First-principles data

Compound  Symmetry  Theory  Volume per atom [A^3/atom]
Ti2GaAl  P4/mmm  GGA-PBE  16